Computed values

Q: What does HSE06 on r2SCAN geometries give for an O atom (bonded to 2 In, 1 Ga and 1 Zn; 3.01 Å from the defect) at an O vacancy holding one H (charge -1; as H on metal; the missing O was bonded to 3 In and 1 Ga; nearest metals In at 2.1 Å, In at 2.3 Å, Ga at 2.4 Å, In at 2.6 Å and Ga at 3.7 Å) in am-InGaZnO₄ (remark: such values missed their lab check; a learned potential made the glass; metals trap two of the electrons, and in HSE06 such forms are almost never as stable as charge +1)?
A: The ¹⁷O quadrupolar coupling constant C_Q is -1.52 MHz.